Calculations on LaCuOS [P4/nmm] (at the r2SCAN geometry) with G0W0@HSE06 yield a computed least direct gap of 3.46 eV. Measurements on it find a band gap of 3.1 eV (ZrCuSiAs type). With DFT-r2SCAN, we obtain for CaYMg intermetallic [P4/nmm] a field gradient Vzz (Ca) of -0.73 ×10²¹ V/m², a field gradient's asymmetry (Ca) of 0.00, a quadrupole coupling size (Ca) of 0.721 MHz, a highest NQR line (Ca) of 0.154 MHz, a field gradient Vzz (Y) of 3.36 ×10²¹ V/m² and a field gradient's asymmetry (Y) of 0.00. With r²SCAN with HSE06 band edges, we obtain for a substitutional Pb impurity at the Bi site (Pb_Bi) in eulytine-type Bi4Ge3O12 (under the most favorable growth conditions for the defect) a formation energy with Fermi level in mid gap of -0.02 eV. With DFT-r2SCAN, we obtain for HgHF3 [P21/c] a field gradient Vzz (Hg) of 16.4 ×10²¹ V/m², a field gradient's asymmetry (Hg) of 0.61, a quadrupole coupling size (Hg) of 154 MHz and a highest NQR line (Hg) of 81.6 MHz. With DFT-r2SCAN, we obtain for CuAs2O6 [C2/m] a rms displacement along one axis at 0 K (Cu) of 0.042 Å, a rms displacement along one axis at 0 K (As) of 0.032 Å and a rms displacement along one axis at 0 K (O) of 0.050 Å. With DFT-r2SCAN, we obtain for La3NiPt2Zn3 intermetallic [P-62m] a field gradient Vzz (La) of -4.66 ×10²¹ V/m², a field gradient Vzz (Pt) of 25.9 ×10²¹ V/m² and a field gradient's asymmetry (Pt) of 0.00. With r²SCAN+rVV10, we obtain for CuZn(110) on SiO2(111) (α-cristobalite structure) a spacing of 2.89 Å. With r²SCAN+rVV10, we obtain for C4H4Li2O6 [C2221] (at a temperature of 300 K) a lattice thermal conductivity of 3.5 W/(m K), an isotopically pure lattice thermal conductivity of 3.5 W/(m K), a lattice thermal conductivity in 100 nm grains of 2.8 W/(m K), a lattice thermal diffusivity of 1.7 mm²/s and a heat capacity weighted anharmonic linewidth percent of frequency of 2.1.